Calculated properties

compound & space group & system & method & remark & result \\
\hline
zinc-blende SiGe & F-43m & B on Si's site next to interstitial F, an ordered alloy, charge -1, spin 1/2, about C3v symmetry, nucleus: Si with 4 Ge at 2.40 to 2.41 Å, 5.97 Å from the atom with the most spin, mean of 6 alike & PBEsol on HSE06 geometries & this charge is never the stable one; probably depends on the cell's size; the isotropic part lacks core polarization & A$_{iso}$(²⁹Si) -10.9 MHz; ²⁹Si dipolar hyperfine coupling T (A∥ = a$_{iso}$ + 2T) -0.45 MHz \\
an O vacancy with added Cl near the interface of amorphous HfO2 on amorphous SiO2 & - & 2.7 Å into the amorphous HfO2 from interface 1 & HSE06 & one site in one model; includes a wider rearrangement of the stack; a lower structure may be missing; not checked against measurements & energy of reaction for passivation, atoms referenced to Cl$_{2}$ molecules, Fermi energy at midgap of a-HfO$_{2}$ (negative = exothermic) -0.60 eV; passivation reaction energy at the midgap Fermi level of amorphous HfO$_{2}$, HCl consumed and 1/2 H$_{2}$ formed (negative if exothermic) 0.38 eV \\
SiHCl$_{2}$/IrSi(011) (b < a < c setting, Si-terminated) with 5.1 F/nm² preadsorbed & - & in-plane cell area 1.57 nm² & rev-vdW-DF2 & this method missed its lab check on clean surfaces; an adsorbed state may be short-lived & change in adsorbate binding energy from the clean surface (positive = weakened, negative = strengthened) 0.35 eV \\
pristine monoclinic HfO$_{2}$(001) & - & etch step CH2F2(g) → CH2F (on 1 Hf and 1 O) + F (on 2 Hf), with the surface's Hf-O parted (CH2F2 breaking its C-F bond), surface area of 1.06 nm² per cell & r²SCAN+rVV10 & the surface is metastable, as it has a lower form & ΔE$_{ZPE}$ for the barrier measured from the adsorbed state -0.08 eV; zero-point energy correction to the transition-state energy, relative to the separated reactants -0.05 eV; change in zero-point energy on adsorption, before reaction 0.04 eV; ZPVE correction to ΔE$_{rxn}$ (product relative to separated reactants) 0.04 eV \\
monoclinic ZrO2 & P21/c & Sr on Zr's site next to a vacancy of O, charge -1, spin 1/2, on the O site with 3 Zr at a mean 2.09 Å, about C1 symmetry, nucleus: Zr with 7 O at 2.04 to 2.29 Å, 3.53 Å from the atom with the most spin & r²SCAN on HSE06 geometries & not checked against measurements & quadrupole interaction constant eQV_zz/h for zirconium-91 -22.4 MHz \\
gaseous S(NEtMe)2 & - & name: bis(ethylmethylamido)sulfur & ωB97M-V without VV10//ωB97X-D3(BJ) & not checked against measurements & static isotropic electronic polarizability α$_{iso}$ 17.2 Å³ \\
amorphous InGaZnO_x (In/Ga/Zn molar ratio 1/1/2) & - & O atom (of those within 4 Å) whose 1s level changes most at an O vacancy (charge +2) & r²SCAN with half a core hole & such values missed their lab check; a learned potential made the glass; some sites aren't minima in HSE06; most sites include a lasting rearrangement of the glass & variability (1 SD) of the shift in the intensity-weighted mean energy of the O K-edge absorption across 35 sites 0.27 eV; O K-edge XAS center-of-mass shift vs. the same atom with no defect (avg. of the 3 sites with 1 O–Ga and 2 O–Zn bonds) 0.01 eV; O K-edge XAS center-of-mass shift vs. the same atom with no defect (avg. of the 5 sites with 1 O–Ga and 3 O–Zn bonds) -0.18 eV; O K-edge XAS center-of-mass shift vs. the same atom with no defect (avg. of the 3 sites with 2 O–In and 2 O–Zn bonds) -0.19 eV; per-atom defect-induced shift of the O K-edge centroid, averaged over the 3 O sites coordinated by 1 In, 1 Ga and 1 Zn 0.06 eV; per-atom defect-induced shift of the O K-edge centroid, averaged over the 5 O sites coordinated by 1 In, 1 Ga and 2 Zn -0.01 eV \\
gaseous AlCl2(NMe2) & - & name: dichloro(dimethylamido)aluminium & G0W0@ωB97X-D3(BJ)//ωB97X-D3(BJ) & not checked against measurements & vertical ionization energy from occupied level 8 (counted from the HOMO, degenerate levels as one) 13.5 eV; vertical ionization energy from occupied level 9 (counted from the HOMO, degenerate levels as one) 14.2 eV; vertical ionization energy from occupied level 10 (counted from the HOMO, degenerate levels as one) 14.8 eV; vertical ionization energy from occupied level 11 (counted from the HOMO, degenerate levels as one) 15.6 eV; vertical ionization energy from occupied level 12 (counted from the HOMO, degenerate levels as one) 15.9 eV; vertical ionization energy from occupied level 13 (counted from the HOMO, degenerate levels as one) 16.7 eV \\
first transition state in the aqueous oxidation of the Si-Ge bond of Si(OH)F2-GeH3 (a cluster model of SiGe) by peracetic acid & - & 3 further explicit waters, etchant at 1 mol/L, multistep oxidation; at this point: Si-O forms and H transfer & ωB97M-V/SMD//B3LYP-D4 & - & Wiberg index of the scissile Si–Ge bond to the leaving group 0.90; IAO charge on the central Si atom 1.61 e; leaving Ge atom charge (IAO) 0.16 e; Si-O Wiberg bond order (forming bond) 0.25 \\
Al–Sb bond cleavage in AlCl₂(H₂O)-SbH₂ (a cluster model of AlSb) by HBr in aqueous solution & - & 1 M pre-complexed etchant, +3 explicit H2O, direct reaction, no adduct formed & r²SCAN-D4/SMD//B3LYP-D4 & this method missed its lab check; includes the metal's uptake of water; the metal may hold too few waters & Gibbs energy change ΔG for forming the prereaction complex from the separated reactants at 25 °C 7.5 kJ mol⁻¹; ΔG(TS1) vs. separated reactants (H transfer, 25 °C) 34.3 kJ mol⁻¹; G(intermediate) − G(separated reactants) at 25 °C (bond intact, no new metal-bound group other than water) -54.9 kJ mol⁻¹; relative Gibbs free energy of transition state 2 vs. separated reactants, Al–Br bond forming and Al–Sb bond breaking, at 25 °C -0.6 kJ mol⁻¹; Gibbs energy ΔG of the post-reactive complex relative to the reactants at infinite separation (25 °C) -63.6 kJ mol⁻¹ \\
reaction [TeO$_{2}$(OH)]⁻(aq) ⇌ [TeO$_{3}$]²⁻(aq) + H⁺(aq) & - & - & PBE0-D3(BJ)/SMD//B3LYP-D4 with no outer waters and a literature proton hydration energy & the same calculation in ωB97M-V/SMD missed its lab check; the method's mean absolute error on like measurements is 4.1 log units & acid dissociation exponent at 25 °C 19.5 \\
single Bi atom adsorbed on Mo(100) & - & - & transition-state theory on RPBE with PBEsol's prefactor & the same calculation in r2SCAN+rVV10 missed its lab check on barriers & per-path rate constant for hopping in the lowest-barrier direction at 25 °C 0.034 s⁻¹; per-path rate constant for hopping in the lowest-barrier direction at 100 °C 21 s⁻¹; per-path rate constant for hopping in the lowest-barrier direction at 250 °C 31000 s⁻¹; per-path rate constant for hopping in the lowest-barrier direction at 400 °C 1.8e+06 s⁻¹ \\
gaseous TeI & - & name: tellurium monoiodide & binary-encounter-Bethe (BEB) theory on G0W0 levels//ωB97X-D3(BJ) & not checked against measurements & peak position of the electron-impact ionization cross section 50 eV \\
CoCp(CO)2 adsorbed on bare MgO(100) & - & coverage 0.71 per nm², intact & r²SCAN+rVV10 & not checked against measurements & adsorption energy (negative if bound) -0.79 eV \\
In-Zn-O in the amorphous phase (In:Zn at. ratio 5:1) & - & O atom (neighbours Zn at 2.01 Å (which has 4 O), In at 2.04 Å (6 O), Zn at 2.07 Å (4 O), In at 2.11 Å (6 O)), defect-free quenched configuration #6, spectral broadening 1 eV, measured ZnO peak used as the energy calibration standard & LAK with a full core hole on r²SCAN geometries & not checked against measurements; a learned potential made the glass & cross section at the 1st of 3 maxima in the O K-edge NEXAFS spectrum 0.80 Mb; O K-edge XAS peak cross-section (peak 2 of 3) 0.79 Mb; maximum cross-section of the 3rd of 3 peaks in the O K-edge absorption spectrum 0.82 Mb \\
cubic RuSi (ruthenium monosilicide) & Pm$\bar{3}$m, #221 & V_Ru–He complex & r²SCAN+rVV10 on rescaled r²SCAN geometries & not checked against measurements & base-10 logarithm of the number of vacancies per host atom needed to bind half of the helium atoms at 100 °C -59.0; base-10 logarithm of the number of vacancies per host atom needed to bind half of the helium atoms at 400 °C -32.4; base-10 logarithm of the number of vacancies per host atom needed to bind half of the helium atoms at 800 °C -20.1 \\
surface reaction AlH$_{3}$Cl* + Cu* → AlH$_{2}$Cl* + CuH* on η2-CuAl(001) (setting b < c < a) with a mixed Al/Cu surface termination & - & - & harmonic transition-state theory on r²SCAN+rVV10//rev-vdW-DF2 & the same calculation in rev-vdW-DF2 missed its lab check on barriers; no saddle was found on the path & log10 of the site-normalized forward rate constant in s⁻¹ at unit coverages, 200 °C 9.8; log10 of the site-normalized forward rate constant in s⁻¹ at unit coverages, 300 °C 10.4; log10 of the site-normalized forward rate constant in s⁻¹ at unit coverages, 400 °C 10.8; log10 of the reverse rate coefficient in s⁻¹ per surface site at 300 °C, for unit coverages of the reacting species 6.6 \\
GaAs (space group F-43m) doped with 6.9×10²⁰ cm⁻³ Sn occupying 3.12% of the As sublattice & - & neutral dopants arranged periodically, fixed undoped r2SCAN cell, without spin-orbit interaction & HSE06 on r²SCAN geometries & not checked against measurements & Fermi level position below the valence band maximum 0.195 eV; energy difference between the conduction band edge and the Fermi level (E$_{c}$ − E$_{F}$) 1.318 eV \\
In-Zn-O in the amorphous phase (In:Zn at. ratio 1:1) & - & O atom (bonded to 3 In and 1 Zn; 2.93 Å from the defect) at interstitial H (charge -1; as H on metal; nearest metals Zn at 1.6 Å, In at 1.9 Å, Zn at 2.2 Å, In at 3.2 Å and In at 3.2 Å) & LAK on r²SCAN geometries & such values missed their lab check; a learned potential made the glass; usually not the lowest form at this charge & C_Q(¹⁷O) 2.25 MHz \\
alpha-cristobalite SiO$_{2}$ (101) surface carrying 4.9 × 10¹⁴ single silanols/cm² & - & band of the bend of CH bonded to two C and Hf (the 6th highest in wavenumber of 6 such; 6 modes per cell) at the reacting site after the step O-H* + HfCp2Me2 → O-Hf(C5H5)2Me* + CH4, in-plane cell area of 1.6 nm² & r²SCAN+rVV10 & such values missed their lab check in r2SCAN+rVV10; the product may have lower forms & intensity-weighted mean harmonic frequency 823 1/cm; harmonic band position after H → D exchange 634 1/cm \\
amorphous In-Ga-Zn oxide (In:Ga:Zn = 3:2:1) & - & O atom (bonded to 3 In and 1 Zn; 3.71 Å from the defect) at an O vacancy (charge +2; the missing O was bonded to 2 In, 1 Ga and 1 Zn; nearest metals In at 2.3 Å, In at 2.3 Å, Ga at 2.3 Å, Zn at 2.4 Å and Ga at 3.6 Å) & LAK on r²SCAN geometries & such values missed their lab check; a learned potential made the glass; includes a lasting rearrangement of the glass & C_Q(¹⁷O) 4.01 MHz \\
amorphous InGaZnO_x (In/Ga/Zn molar ratio 2/1/3) & - & O atom (bonded to 1 In and 2 Ga; 3.04 Å from the defect) at an O vacancy (charge 0; the missing O was bonded to 1 Ga and 3 Zn; nearest metals Ga at 1.6 Å, Zn at 1.7 Å, Zn at 1.9 Å, Zn at 2.4 Å and Zn at 3.4 Å) & HSE06 on r²SCAN geometries & such values missed their lab check; a learned potential made the glass & C_Q(¹⁷O) 4.10 MHz \\
β-gallium(III) oxide & - & substitutional W on the Ga site, charge +1, spin 1, on the Ga site with 6 O at a mean 2.00 Å, about C1 symmetry, nucleus: W with 6 O at 1.95 to 2.11 Å, part of the defect and with the most spin & HSE06 & - & net unpaired spin inside the atomic Voronoi polyhedron 1.524 electrons; N$_{s}$↑ − N$_{s}$↓ in the atom's PAW sphere 0.091 electrons; p contribution to the site's PAW-sphere spin magnetisation 0.004 electrons; d contribution to the site's PAW-sphere spin magnetisation 1.475 electrons; f-projected spin magnetization within the atom's PAW sphere 0.001 electrons \\
orthorhombic (Pca2_1) Hf$_{0.5}$Zr$_{0.5}$O$_{2}$(001) ferroelectric capacitor with Ti-terminated TiN(111) electrodes at zero bias & - & 8 cation planes thick, ordered alloy, rock-salt TiN strained to fit the film, abrupt single-domain model, polarization counted from cubic fluorite, with W in place of all the outermost cations and 1 O added for each outermost cation at its top interface, polarized away from the top interface & TASK on r²SCAN+rVV10 geometries & the same calculation in HSE06 missed its lab check; the film became distorted at an interface & E$_{C}$ − E$_{F}$ at the interface that the polarisation points away from 2.61 eV; n-type Schottky barrier with polarisation pointing towards the interface 0.55 eV; p-type SBH (polarization away from the interface) 2.71 eV; hole barrier height for polarization directed toward the interface 4.78 eV \\
interstitial C atom close to the interface between SiO$_{2}$ and 4H-SiC(1$\bar{1}$00) & - & 6.2 Å into the 4H-SiC from interface 2, bonded to 1 C + 2 Si at charge +2, bonded to 4 Si at charge -2, Fermi level at the VBM of 4H-SiC, against graphite & HISS & one site in one model; not checked against measurements & E$_{form}$(q = +2) 3.83 eV; E$_{form}$(q = +1) 4.80 eV; E$_{form}$(q = 0) 6.52 eV \\
aqueous cleavage of the Si-O bond of SiF-O at a corner of the prism Si6O9, on the edge between its two triangles, whose other corners bear H (a cluster model of SiO2) by HF2⁻ & - & microsolvated by 3 extra waters, 1 mol/L etchant, associative route & ωB97M-V/SMD//B3LYP-D4 & this method missed its lab check & electronic energy of the reactant complex relative to the isolated reactants -30.0 kJ mol⁻¹; ΔE$_{elec}$ of TS1 (Si-F formation) vs. separated reactants -28.6 kJ mol⁻¹; first-intermediate (adduct) electronic energy relative to the free reactants -57.9 kJ mol⁻¹; ΔE$_{el}$ of the second saddle point vs. separated reactants, Si-F forms and H transfer -46.3 kJ mol⁻¹; E$_{el}$(INT2, adduct) − E$_{el}$(separated reactants) -64.2 kJ mol⁻¹; relative electronic energy of TS3 (H transfer, separated reactants set to zero) -62.4 kJ mol⁻¹ \\
amorphous In-Ga oxide (In:Ga = 1:2) & - & O atom (bonded to 2 In and 1 Ga; 3.29 Å from the defect) at an O vacancy (charge 0; the missing O was bonded to 2 In and 1 Ga; nearest metals Ga at 1.6 Å, In at 1.7 Å, In at 2.7 Å, In at 2.9 Å and Ga at 3.4 Å) & HSE06 on r²SCAN geometries & such values missed their lab check; a learned potential made the glass & C_Q(¹⁷O) 6.00 MHz \\
F⁻-induced Ge–Si bond scission in the SiGe model cluster GeH$_{2}$(SiH$_{3}$)-SiH$_{3}$ in water & - & 6 extra explicit H2O, [etchant] = 1 M, direct route, no adduct & ωB97M-V/C-PCM//B3LYP-D4 & this method missed its lab check; the change with temperature is unreliable; rough, as its top isn't a saddle; ωB97M-V's barriers for Ge and SiGe are far above those from measured etch rates & log10(k$_{Eyring}$/s⁻¹) per bond at 80 °C with 1 mol/L etchant -13.0 \\
gas-phase dissociative ionization e⁻ + Ti(NMe2)2 → Ti(NMe2) + NMe2⁺ (rearranged) + 2 e⁻ & - & - & ωB97M-V//ωB97X-D3(BJ) & not checked against measurements; a ground state's spin is unsure & 0 K thermochemical threshold energy 9.21 eV \\
bilayer of GaSe-type Ga2SSe (S-Ga-Ga-Se from the bottom) on HfS2 in AbC AccA stacking & - & stacking sequence read from the bottom up, capital letters denote anions, lattice-matched by strain & optB86b-vdW & not checked against measurements; sensitive to the choice of valence shells & interlayer spacing d (between the facing atomic planes) 3.043 Å \\
zinc blende silicon carbide & - & substitutional Cl on the C site, M$_{tot}$ = 0 μ_B at q = +3, M$_{tot}$ = 1 μ_B at q = +2 & r2SCAN & such energies were too low in their lab check & vertical photoluminescence energy for electron capture at charge +3 0.62 eV; vertical photoionization energy for electron emission from charge state +2 0.88 eV; vertical PL energy, valence band hole captured by the defect at q = +2 0.84 eV; vertical photoionization energy for hole emission from charge state +3 1.10 eV \\
bare W(110) & - & band of the antisymmetric C-H stretch of CH3 bonded to C (the higher in wavenumber of 2 such; 2 modes per cell) at the reacting site after the step Ru(dmbd)(CO)3 → Ru(dmbd)(CO)2* + CO* (dmbd = 2,3-dimethylbutadiene), 1.1 nm² cell & r²SCAN+rVV10 & the product may have lower forms & mean length of the bonds involved in the stretch 1.091 Å; longitudinal interatomic force constant (Cartesian IFC) of the bond 30.5 eV/Å² \\